DFT results

hexagonal Rb₃CO₃F (space group P6₃/m) was studied in HSE06, where its theoretical band gap equals 4.92 eV. Within TM, orthorhombic SrO₂ (space group Cmcm) (remark: doubtful: it relaxed to a cell whose proportions differ from the given one's by over 8%) is found to have a theoretical band gap of 2.42 eV. trigonal BiGaSO₆ (space group P312) was studied in PBEsol, where its average volume per atom equals 11.3 Å^3/atom. PdInSn (space group F-43m) was studied in PBEsol (remark: without LO-TO splitting), where its highest phonon wavenumber at q = 0 (without LO–TO splitting) equals 150 cm^-1. Ta2W (space group I4/mmm) was studied in r²SCAN+SOC, where its N(E) within ~0.2 eV of EF equals 0.910 states/eV per atom and its mean Fermi velocity ⟨vF⟩ equals 5.200 10⁵ m/s. Within HSE12s, GaAlAs2 (space group R3m) is found to have a theoretical band gap of 1.96 eV. K2O (space group P42/mnm) was studied in PBEsol, where its electron effective mass m* equals 0.37 m_0. Within r2SCAN, orthorhombic Ga₂AlP₃ (space group C222) is found to have a theoretical band gap of 1.89 eV. CaZnSi (space group P4/nmm) was studied in LDA, where its N(E) within ~0.2 eV of EF equals 0.179 states/eV per atom. Within r2SCAN, triclinic ScBi₂SbS₆ (space group P1) is found to have a theoretical lowest direct bandgap of 2.073 eV. hexagonal Ru₄RhPt (space group P6̄m2) was studied in PBEsol, where its average volume per atom equals 13.7 Å^3/atom. Within r2SCAN, hexagonal Ca₂Zn₂SiGe (space group P6̄m2) is found to have a formation energy of -0.57 eV/atom. Within B1WC, beta-MoSi₂ (space group P6₂22) (+2.4% (101̄0) biaxial strain) is found to have a theoretical band gap of 0.76 eV. Within MACE-MPA-0 (machine-learned potential), trigonal SrYZn₂Si₂ (space group P3̄m1) is found to have a GH of 45.50 GPa, a modulus of elasticity (Hill average) of 110.3 GPa, a c11 of 155.5 GPa, a c12 of 34.57 GPa, a c13 of 36.28 GPa and a c33 of 77.78 GPa. Within r²SCAN+D3(BJ)-ATM, hexagonal ScTiN (space group P6̄m2) is found to have a N(E) within ~0.2 eV of EF of 0.402 states/eV per atom. tetragonal BaNi₂Pb₂O₇ (space group I4/mmm) was studied in HISS (remark: not the ground state; doubtful), where its theoretical band gap equals 1.66 eV. Within SevenNet-l3i5 (machine-learned potential), Lu2PtO2 (space group I4/mmm) is found to have a c44 of 14.82 GPa, a polycrystalline Poisson's ratio ν (Hill average) of 0.336, a polycrystalline longitudinal sound velocity of 3.205 km s⁻¹, a polycrystalline shear wave velocity of 1.595 km s⁻¹ and a Debye temperature from elastic wave velocities of 210.3 K. Within DD-RSH-CAM, orthorhombic ordered Ga₀.₅Al₀.₅N (space group Pmc2₁) is found to have a theoretical band gap of 4.98 eV. orthorhombic NaAuS (space group Cmcm) was studied in PET-OMat-S (machine-learned potential), where its average volume per atom equals 24.3 Å^3/atom. cubic Rh₄Sn₃Pb₅ (space group P4̄3m) was studied in HSE06, where its average volume per atom equals 22.7 Å^3/atom. PtSeTe (space group P-3m1) (-0.75% uniaxial strain along [1-100]) was studied in vdW-DF-cx, where its N(E) within ~0.2 eV of EF equals 0.407 states/eV per atom. Within AM05, cubic NbCoSi (space group F4̄3m) (in the unit cell of VCoSi) is found to have a largest atomic spin magnetic moment of 0.000 μ_B. Within r2SCAN, cubic Ni₃Si (space group Pm3̄m) (+1% axial strain in the [110] direction) is found to have a N(E) within ~0.2 eV of EF of 0.549 states/eV per atom, a mean Fermi velocity ⟨vF⟩ of 1.578 10⁵ m/s, a strain-induced change in total energy of 0.982 meV/atom and an axial stress under uniaxial loading (tensile positive) of 3.017 GPa. tetragonal SrLaPd₂ (space group P4/mmm) was studied in PBEsol+SOC, where its N(E) within ~0.2 eV of EF equals 0.520 states/eV per atom. LiCd2InSe2S2 (space group Fmm2) was studied in PBEsol, where its bulk modulus B equals 44 GPa. Within WC, monoclinic Cd₂Hg₂SSe₃ (space group Pm) is found to have a theoretical band gap of 0.00 eV. rhombohedral LuFClI (space group R3m) (in the unit cell of LaFClI) was studied in SevenNet-l3i5+D3(BJ) (machine-learned potential), where its lowest optical phonon frequency at Γ (imaginary shown as negative) equals -27.25 cm^-1. tetragonal MoNi₂Ru (space group P4/mmm) was studied in r2SCAN, where its mass per unit volume equals 10.44 g/cm³, its average nearest-neighbor distance equals 2.574 angstrom, its lattice parameter a equals 2.574 angstrom, its unit cell dimension c equals 7.551 angstrom and its Ru-site bond length averaged over the 12 nearest neighbours equals 2.578 angstrom. In3SeS (space group P2/m) was studied in r2SCAN, where its average volume per atom equals 26.0 Å^3/atom. Within mBEEF, orthorhombic TaSe₂F (space group Imma) is found to have an average volume per atom of 25.4 Å^3/atom. Within r²SCAN+D3(BJ), hexagonal AgCN (space group P6mm) (remark: doubtful: it relaxed to a cell whose proportions differ from the given one's by over 8%) is found to have an average volume per atom of 16.8 Å^3/atom. Within PBEsol, tetragonal ordered RuGe₀.₅Sn₀.₅ (space group P4/mmm) (remark: without LO-TO splitting) is found to have a highest phonon wavenumber at q = 0 (without LO–TO splitting) of 251 cm^-1.